{"formula": "P on Si's site near the interface of SiO2 on Si(001) (model 3)", "case": "0.3 Å from interface 1 on the Si side", "xc": "HSE", "remark": "one site in one model; shallow levels aren't counted", "thermodynamically stable charge state with the Fermi level at the Si valence band maximum [e]": 1, "stable charge state at the Si CBM [e]": 0.00}
{"formula": "nitrided SiO2/4H-SiC (polar faces)", "case": "C atom (bonded to 1 O at 1.42 Å and 3 Si at 1.89 to 1.95 Å; 3.2 Å from the defect's centre; 0.8 Å into the 4H-SiC from the interface at the C face (000-1) of 4H-SiC) at interstitial H (charge +1; 0.2 Å into the amorphous SiO2 from the interface at the C face (000-1) of 4H-SiC) in a stack", "xc": "PBEsol ΔSCF on HSE06 geometries", "remark": "atoms' shifts narrowly missed their lab check; one small model of the interface", "EB(C 1s, with defect) − EB(C 1s, same atom without defect) [eV]": 0.52, "contribution of initial-state effects to the carbon 1s XPS shift compared with the same atom without the defect [eV]": 0.55, "core-hole screening contribution to the C 1s shift with respect to the same atom in the absence of the defect [eV]": -0.03}
{"formula": "magnesium interstitial in amorphous La2O3", "case": "q = +2 e, averaged over the simulation cells", "xc": "r²SCAN", "remark": "a learned potential made the glass", "Mg Bader charge, initial configuration of migration [e]": 1.73, "total spin magnetic moment at the initial NEB endpoint [μB]": 0.0, "distance between Mg and the closest neighboring atom in the initial configuration for migration [Å]": 1.97, "E_strain of the glass (initial state of migration) [eV]": 1.77}
{"formula": "4H-SiC", "sg": "P63mc", "case": "Ga on Si's site next to a vacancy of Si, on the hexagonal site of Si and the hexagonal site of Si, net spin 2 μB at charge -1 and 3 μB at charge -2", "xc": "HSE", "remark": "the same atoms are lower as another defect; the spin is unsure; may be a broken-symmetry spin state; the pair isn't bound at some charges; such barriers missed their lab check, and real ones can be far lower", "classical electron capture barrier at charge -1 from the configuration coordinate diagram [eV]": 1.53, "Eb (Marcus), electron capture, q = -1 [eV]": 1.49, "Marcus barrier for hole capture in charge state -2 [eV]": 2.49}
{"formula": "glassy WO3", "case": "reaction W-O + H2S → W-SH + H-O of one molecule with one W-O bond, at one 1.7 Å bond picked for a low transition state, with the attacked W bonded to 4 O, and the leaving O to 1 W", "xc": "transition-state theory on r²SCAN+rVV10", "remark": "not checked against measurements; a learned potential made the glass; other bonds change too; its cells are open ones, with large voids; may be several orders of magnitude too high; the search is unsure in glasses with a metal; includes the molecule's move from another atom, where it may react more easily; the attacked bond doesn't fully break; no tunnelling or back reaction", "log₁₀ of the elementary-step rate constant in s⁻¹ once the molecule has reached the bond, at 25 °C": 4.9}
{"formula": "corundum (aluminium oxide)", "case": "(Ga_{Al}–Y_{Al}) defect complex, charge -1, spin 1/2, about C1 symmetry, nucleus: O with 3 Al at 1.83 to 1.97 Å and 1 Ga at 1.88 Å, 1.88 Å from the atom with the most spin", "xc": "HSE", "remark": "this charge is never the stable one", "¹⁷O hyperfine coupling (Axx + Ayy + Azz)/3 [MHz]": -59.2, "anisotropic part b of the ¹⁷O hyperfine interaction (A∥ = a_iso + 2b) [MHz]": -5.82, "nuclear quadrupole coupling constant of ¹⁷O [MHz]": 2.39, "ηQ": 0.48, "net unpaired spin inside the atomic Voronoi polyhedron [electrons]": 0.035, "net s-electron spin within the atom's projector augmented-wave sphere [electrons]": 0.006}
{"formula": "amorphous In-Ga oxide (In:Ga = 2:1)", "case": "O atom (bonded to 3 In and 1 Ga; 2.62 Å from the defect) at an O vacancy (charge +2; the missing O was bonded to 2 In and 1 Ga; nearest metals In at 2.2 Å, In at 2.2 Å, Ga at 2.9 Å, In at 3.1 Å and Ga at 3.2 Å)", "xc": "LAK on r²SCAN geometries", "remark": "such values missed their lab check; a learned potential made the glass", "NQCC C_Q for ¹⁷O [MHz]": -2.64}
{"formula": "hexagonal germanium oxide", "case": "(Al_{Ge}–Si_{Ge}) defect complex, charge 0, spin 1/2, about C1 symmetry, nucleus: Ge with 4 O at 1.72 to 1.75 Å, 3.96 Å from the atom with the most spin", "xc": "DD-PBE0 on HSE06 geometries", "remark": "HSE06, which gave the structure, may spread the hole too far; the isotropic part lacks core polarization", "a_iso(⁷³Ge) [MHz]": 2.25, "b(⁷³Ge) (hyperfine tensor with A∥ = a + 2b) [MHz]": -0.10}
{"formula": "NbSi2", "sg": "P6222", "case": "free-standing 0.78 nm thick (10-11) film, 20 atomic layers, both faces Si-terminated and cut 0.67 Å above the next Si layer, 300 K, current along [1-210]", "xc": "r²SCAN", "remark": "not checked against measurements; partly reconstructed from the ideal cut", "ballistic-limit G/W [G₀/nm]": 1.66, "ballistic conductance per unit area [×10¹⁵ S/m²]": 0.164, "ratio of ballistic conductance per cross-sectional area to that of the bulk": 0.459, "bulk-normalized conductivity (CRTA, same τ as bulk)": 0.299}
{"formula": "diffusion of the pair of substitutional Si and a vacancy on Ni sites along the Σ3 (111)[1-10] symmetric tilt grain boundary in CsCl-type NiAl", "xc": "GGA-PBEsol", "remark": "not checked against measurements; the defect's lowest form includes an antisite, and might come apart", "energy of the defect at the boundary minus that of the same defect in bulk NiAl [eV]": -1.26}
{"formula": "monoclinic HfO2", "sg": "P21/c", "case": "Ca on Hf's site next to W on Hf's site, in its lowest form at each charge", "xc": "DD-r²SCAN", "remark": "the supercell may bias an open shell's anisotropy; not checked against measurements", "lowest principal elastic dipole moment at charge -1 and EF = Ev (positive sign: defect expands the lattice) [eV]": 1.2, "elastic dipole tensor, middle principal component, q = -1, EF at VBM, positive if the defect expands the lattice [eV]": 2.6, "most positive principal value of the elastic dipole tensor for charge state -1, Fermi level pinned at the VBM (positive for an expansive defect) [eV]": 7.9}
{"formula": "otherwise clean AlAs(110)", "case": "reaction C2H5* + H* → C2H6(g) (recombinative desorption) at two top atoms that face each other across a trough (Al-C2H5 and As-H), 1.36 nm² cell", "xc": "ωB97M-V//r²SCAN+rVV10", "remark": "not checked against measurements", "net reaction energy to the desorbed, separated products [eV]": -0.38, "energy of reaction to the adsorbed products (desorption not included) [eV]": -0.74, "energy needed to release the adsorbed product into the gas phase [eV]": 0.35}
{"formula": "Cd-substituted ZnO in the layered hexagonal phase, kept flat, with Cd at 8.33% cation-site occupancy", "case": "in-plane lattice fixed to that of wurtzite (0001) at +3% biaxial strain, one Zn44Cd4O48 special quasirandom structure", "xc": "GGA-PBEsol", "remark": "not checked against measurements", "lattice parameter a [Å]": 3.357, "c [Å]": 4.693}
{"formula": "non-crystalline In-Zn oxide of metal composition In:Zn = 2:1", "case": "In atom (bonded to 5 O at 2.05 to 2.40 Å), defect-free, melt-quenched sample 5", "xc": "r²SCAN", "remark": "such values missed their lab check, which had only other elements; a learned potential made the glass", "C_Q (e²qQ/h) of ¹¹⁵In [MHz]": 376, "asymmetry parameter η of the electric field gradient tensor": 0.47}
{"formula": "Ag impurity at the fcc Rh Σ9 (221)[1-10] symmetric tilt GB", "case": "number of solute atoms per unit GB area = 1.15 nm⁻²", "xc": "GGA-PBEsol", "remark": "the same calculation in r2SCAN missed its lab check", "minimum segregation energy over all sites, relative to the most stable bulk Rh site (negative if bound) [eV]": -0.33}
{"formula": "layered hexagonal (held flat) AlN with In on 4.17% of the cation sites and Gd on 4.17% of the cation sites", "case": "stress-free, one quasi-random Al44In2Gd2N48 cell", "xc": "r²SCAN+rVV10", "Al effective coordination number": 4.5, "mean bond length around Al [Å]": 1.951, "In effective coordination number": 4.9, "mean bond length around In [Å]": 2.150, "Gd effective coordination number": 4.9, "mean bond length around Gd [Å]": 2.224}
{"formula": "C-substituted α-PbO2-type TiO2 (1 C_Ti per 16 f.u.)", "case": "cell relaxed at zero pressure", "xc": "GGA-PBEsol", "remark": "the same calculation in r2SCAN+rVV10 missed its lab check; these methods wrongly put other TiO2 phases below rutile; the α-PbO2-type cell's phonons weren't tested", "E_rel (rutile reference) [meV per formula unit]": -5.3}
{"formula": "bare Mo(110)", "case": "band of the Mo-O stretch of O bonded to C and three Mo (mixed with the skeletal bend at Mo bonded to 10 Mo and O; the lower in wavenumber of 2 such; one mode per cell) at the reacting site before the step OMe* → H2C=O* + H* (earlier: OMe is adsorbed alone), 1.1 nm² cell", "xc": "r²SCAN+rVV10", "remark": "not checked against measurements", "IR intensity per cell with the field normal to the surface [km/mol]": 0.1}
{"formula": "gas-phase dissociation Rh(iPr-amd)(C2H4)⁻ → Rh(iPr-amd)⁻ + C2H4", "case": "iPr-amd: N,N'-diisopropylacetamidinato", "xc": "ωB97M-V//ωB97X-D3(BJ)", "remark": "not checked against measurements; a ground state's spin is unsure", "dissociation energy at 0 K [eV]": 2.43}
{"formula": "hafnium(IV) carbide (HfC)", "sg": "Fm-3m", "case": "nickel diffusing interstitially", "xc": "r²SCAN", "Bader charge on Ni at the saddle point [e]": -0.18, "local magnetic moment on Ni in the transition state [μB]": 0, "relaxation volume ΔV_rel at the transition state [Å³]": 17.0, "d_min(Ni-C) at the TS [Å]": 1.83, "d_min(Ni-Hf) at the TS [Å]": 2.12}
{"formula": "atomic O adsorbate on the Ru(10-11) slab", "case": "15.1 O/nm² adlayer (10 per cell), weakest-bound atom in its most stable position, in the presence of the other adatoms", "xc": "rev-vdW-DF2", "maximal host-lattice displacement u_max produced jointly by all O atoms in the cell [Å]": 0.23, "host-lattice strain energy per cell due to all O atoms [eV]": 1.19}
{"formula": "bare Ag(111)", "case": "ordered monolayer of the sulfonic acid C12H26O3S (R-SO3H → RSO3* + ½ H2, R = dodecyl), 3.97 molecules per nm², 2 per cell", "xc": "r²SCAN+rVV10 on rev-vdW-DF2 geometries", "remark": "this kind of calculation missed its lab check; such changes were mostly too negative", "change in work function after coating (Δφ) [eV]": -0.97}
{"formula": "GaAl3P4", "sg": "P-43m", "case": "point defect W_{Ga}, alloy with an ordered atomic arrangement", "xc": "r²SCAN with HSE06 band edges", "remark": "spin-orbit coupling matters here, and is left out; less sure for a partly filled d or f shell; a charge may not be stable", "(+/2+) defect level above the top of the valence band [eV]": 0.09, "(+/2+) defect level below the bottom of the conduction band [eV]": 2.21}
{"formula": "amorphous In-Ga oxide (In:Ga = 1:1)", "case": "In atom (neighbours O at 2.07, 2.10, 2.12, 2.30 and 2.32 Å; nearest metal In at 3.18 Å; 1.93 Å from the defect) at an O vacancy (charge +2; the missing O was bonded to 2 In and 1 Ga; nearest metals In at 1.9 Å, In at 2.3 Å, Ga at 2.6 Å, Ga at 3.1 Å and In at 3.2 Å)", "xc": "r²SCAN", "remark": "not checked against measurements; a learned potential made the glass; without the cell's charged background, about 0.2 eV higher per unit of positive charge; with the core hole its sign may differ", "initial-state In 1s core-level binding energy shift relative to the In average in the defect-free film [eV]": 0.50, "initial-state ΔBE(In 1s) vs. the same atom without the defect [eV]": 0.84}
{"formula": "a-In–Ga–Zn–O with cation ratio In:Ga:Zn = 2:1:3", "case": "Zn atom (bonded to 4 O; 3.48 Å from the defect) at an O vacancy (charge +2; the missing O was bonded to 3 In and 1 Zn; nearest metals In at 2.3 Å, In at 2.3 Å, In at 2.4 Å, Zn at 2.8 Å and Zn at 3.3 Å)", "xc": "r²SCAN", "remark": "not checked against measurements; a learned potential made the glass; without the cell's charged background, about 0.2 eV higher per unit of positive charge; with the core hole its sign may differ", "initial-state Zn 1s core-level binding energy shift relative to the Zn average in the defect-free film [eV]": 0.17, "initial-state ΔBE(Zn 1s) vs. the same atom without the defect [eV]": 0.02}
{"formula": "V_O–F complex near the a-HfO2/a-In3GaZn2O8 interface", "case": "at a depth of 0.5 Å in amorphous In3GaZn2O8 from interface 1", "xc": "HSE", "remark": "one site in one model; a lower structure may be missing; not checked against measurements", "EB, positive when bound, relative to interstitial F 5.4 Å deep in amorphous In3GaZn2O8, EF = E_VBM of amorphous In3GaZn2O8 [eV]": 3.26, "Eb(F) referenced to F interstitial 5.4 Å inside a-In3GaZn2O8, bound > 0, EF = midgap of a-In3GaZn2O8 [eV]": 3.26}
{"formula": "SiH3SiH2 adsorbed on Si-terminated CoSi2(111) precovered with 0.7 iPr-dad per nm²", "case": "1.49 nm² cell, iPr-dad: 1,4-diisopropyl-1,4-diazabutadiene", "xc": "rev-vdW-DF2", "remark": "this method missed its lab check on clean surfaces; a bond is so stretched that an adsorbate may be little more than its pieces; the clean surface was searched harder than the layer; the clean surface's cell may differ in width", "coverage-induced change in adsorption energy from the clean surface (positive if weaker) [eV]": 0.23}
{"formula": "beta-gallia", "sg": "C2/m", "case": "(Ca_{Ga}–Sn_{Ga}) defect complex, ground-state configuration in each charge state", "xc": "HSE", "remark": "not checked against measurements", "ΔV_rel (q = +1, EF = EV) [Å³]": 19.0, "relaxation volume ΔV_rel of the +1 charge state, Fermi energy at the conduction band edge [Å³]": 26.5}
{"formula": "gas-phase reaction WOF4 + HBr → WOBrF3 + HF", "xc": "ωB97M-V//ωB97X-D3(BJ)", "quantum tunnelling correction factor at 100 °C from the Eckart model for the highest transition state": 1.1, "quantum tunnelling correction factor at 200 °C from the Eckart model for the highest transition state": 1.1, "quantum tunnelling correction factor at 300 °C from the Eckart model for the highest transition state": 1.1, "quantum tunnelling correction factor at 400 °C from the Eckart model for the highest transition state": 1}
{"formula": "CuAu-ordered GaAlAs2", "sg": "P-4m2", "case": "point defect Re_{Ga}, ordered phase of the alloy, optimal growth conditions for incorporation, chemical potentials of 0 eV (Re) and -0.75 eV (Ga) relative to their elemental references", "xc": "r²SCAN with HSE06 band edges", "remark": "the defect may not keep this charge in a larger cell; not checked against measurements", "defect formation energy at the valence band maximum (q = -2) [eV]": 6.68, "defect formation energy at the valence band maximum (q = -3) [eV]": 8.91}
{"formula": "bixbyite In2O3", "sg": "Ia-3", "case": "N on O's site, net spin 0 μB at charge +1 and 1 μB at charge 0", "xc": "HSE", "remark": "one charge is never the lowest (negative U)", "mass-weighted displacement ΔQ between charge states +1 and 0 [amu^½ Å]": 5.76, "peak atomic displacement for the +1/0 charge-state pair [Å]": 0.80}
{"formula": "the product complex of the gas-phase protolysis RuOF4 + HN(CH3)2 → RuO(N(CH3)2)F3 + HF", "case": "singlet", "xc": "ωB97X-D3(BJ)", "length of the Ru–F bond that is cleaved in the reaction [Å]": 3.73, "Mayer bond order of the reaction's scissile Ru–F bond": 0.00, "length of the H–N bond that is cleaved in the reaction [Å]": 3.12, "Mayer bond order of the reaction's scissile H–N bond": 0.00, "d(Ru–N) for the bond formed by the reaction [Å]": 1.81, "ruthenium-nitrogen bond order from Mayer analysis for the bond that the reaction forms": 1.25}